Simulation summary

r²SCAN+rVV10 gives an individual S atom on the (111) surface of Ir (remark: this method missed its lab check on barriers) a lowest hopping diffusion barrier of 0.711 eV. HISS predicts that an O vacancy with added 2 H near the interface of amorphous HfO2 on amorphous SiO2 (5.5 Å into the amorphous HfO2 from interface 1) (remark: one site in one model; the passivant doesn't stay bonded at the defect; the same calculation in HSE06 missed its lab check) has a thermodynamic transition level ε(+4/+2) relative to the valence band maximum of amorphous HfO2 of 3.46 eV. rev-vdW-DF2//r²SCAN+rVV10 gives the reaction Al* + 3 F* + 3 SiI4(g) → Al vacancy + AlI3(g) + 3 SiFI3(g) at a top Al atom (originally bonded to 6 F) on six-coordinate site of α-AlF3(01-12) (1.92 nm² cell) (remark: r2SCAN+rVV10 missed its lab check on which materials etch) a ΔE_rxn per atom removed (overall reaction) of 4.32 eV. PBE0-D3(BJ)//ωB97X-D3(BJ) gives the pre-reaction adduct of the vapor-phase abstraction Sn(N(CH3)2)4 + OH → Sn(CH3NCH2)(N(CH3)2)3 + H2O (doublet) (remark: not checked against measurements) a ΔH(298 K) relative to separated reactants of -168.1 kJ mol⁻¹. rev-vdW-DF2 gives TiCl3 on Al3Ti(110) with Al termination and an C precoverage of 10.7 per nm² (1.4 nm² cell) (remark: this method missed its lab check on clean surfaces; the surface itself rearranges; a ligand has nearly left the adsorbed molecule; the layer has a lower arrangement that the search missed; may include a further rebuilding of the surface) a ΔE_ads (negative for stable adsorption) of -4.42 eV. HSE06 on r²SCAN geometries gives P-4m2 InAlP2 doped with 1.4×10^21 cm^-3 S on P sites (6.25% substitution) (ordered alloy, periodic array of neutral dopants, at the undoped r2SCAN lattice, no spin-orbit coupling) (remark: not checked against measurements; the sampled k-points may miss some valleys) a Fermi level position above the CBM (pristine host, same electron density, compensating jellium) of 0.437 eV. HSE06 on r²SCAN geometries gives an In atom (bonded to 6 O; to 7 O without the defect; 2.28 Å from the defect) at an O vacancy (charge +2; the missing O was bonded to 3 In and 1 Ga; nearest metals Ga at 2.3 Å, In at 2.3 Å, In at 2.4 Å, In at 2.7 Å and Ga at 2.9 Å) in indium gallium oxide (amorphous, 1 In per 2 Ga) (remark: such values missed their lab check, which had only other elements; a learned potential made the glass) a ¹¹⁵In quadrupolar coupling constant C_Q of 119 MHz. r²SCAN+rVV10 gives Rh_{Mo} in hexagonal MoTe2 (remark: this charge state isn't settled) a Bader charge of the Rh atom in charge state +2 of -0.25 e. rev-vdW-DF2 gives solid Fe(C7H16N3)2(tmeda) (C7H16N3 has SMILES CC(C)[N-]N=NC(C)(C)C) (molecular crystal, space group C2/c, 2 formula units per primitive cell) (remark: this method missed its lab check on differences between like compounds; this functional's sublimation energies depend on the pseudopotentials) an energy change upon gas-phase geometry optimization of a molecule extracted from the crystal of -4.2 kJ mol⁻¹. r²SCAN predicts that an In atom (neighbours O at 2.18, 2.21, 2.23, 2.29 and 2.43 Å; H at 1.72 Å; nearest metal Ga at 3.04 Å; 1.72 Å from the defect) at interstitial H (charge -1; as H on metal; nearest metals In at 1.7 Å, In at 3.0 Å, Ga at 3.1 Å, Ga at 3.3 Å and Ga at 3.6 Å) in amorphous In-Ga-Zn-O (In:Ga:Zn = 2:3:1) (remark: such values missed their lab check, which had only other elements; a learned potential made the glass; usually not the lowest form at this charge) has a ¹¹⁵In quadrupolar coupling constant C_Q of -409 MHz and an EFG asymmetry parameter η of 0.18. r²SCAN ΔSCF on HSE06 geometries predicts that an added Al atom (bonded to 4 O at 1.74 to 1.84 Å; 6.5 Å into the amorphous InGaZnO4 from the other interface) at Al on Ga's site with added H (charge +1; 6.3 Å into the amorphous InGaZnO4 from the interface) in a stack of bilayer model 2 of a-SiO2 on top of a-InGaZnO4 (remark: atoms' shifts narrowly missed their lab check; one small model of the interface; includes a wider rearrangement of the stack) has an Al 2p BE vs. amorphous InGaZnO4 VBM (calibrated to one measured line) of 72.10 eV. r²SCAN-D4//ωB97X-D3(BJ) gives gaseous Zr(OMe)4(SMe2) (name: (dimethyl sulfide)tetramethoxozirconium) (remark: not checked against measurements; more diffuse functions might bind the anion more; the ion is at best metastable) an adiabatic EA of -0.37 eV and a vertical electron detachment energy of the anion of 0.34 eV. r²SCAN molecular dynamics gives one impact of a neutral 15 eV Ar atom on clean MgO(100) (incident along the normal, aimed at a point 0.1 Å from the highest atom, which is O, on a line that passes 0.09 Å from O at the top and 0.10 Å from Mg 2.1 Å below the top, slab at 0 K, depths below the host's highest atom, negative above it) (remark: one trajectory, not a mean) a depth of the incident particle at 76.3 fs of -1.71 angstrom, a depth of the incident particle at 94.1 fs of -2.36 angstrom, a depth of the incident particle at 109.1 fs of -2.96 angstrom, a depth of the incident particle at 124.1 fs of -3.59 angstrom and a depth of the incident particle at 139.1 fs of -4.21 angstrom. PBEsol ΔSCF on r²SCAN geometries gives a nearest-neighbor Hf_{Si}–B_{Si} pair in β-Si3N4 (P6_3/m) (charge -1, atom: Hf with 5 N at 1.97 to 2.60 Å, part of the defect) (remark: such values missed their lab check, which had only other elements; the frozen core may make Hf's shifts 10 to 20% too large) a Hf 4f core-level shift with respect to Hf_Si in the 0 charge state of -0.56 eV. HSE06 ΔSCF on r²SCAN geometries predicts that a nearest-neighbor Y_{Ti}–Al_{Ti} pair in anatase TiO2 (I4_1/amd) (charge 0, atom: Y with 6 O at 2.11 to 2.28 Å, part of the defect) (remark: such values missed their lab check, which had only other elements) has an Y 3d core-level shift with respect to Y_Ti in the -1 charge state of 0.83 eV. HSE predicts that Te_{O} in α-Al2O3 (R-3c) (net spin 1 μB at charge +1 and 0 μB at charge 0) (remark: such barriers missed their lab check, and real ones can be far lower) has a classical electron capture barrier at charge +1 from the configuration coordinate diagram of 1.68 eV, a Marcus activation energy for electron capture by the defect in charge state +1 of 1.77 eV and a Marcus barrier for valence-band hole capture by the 0 charge state of 1.02 eV.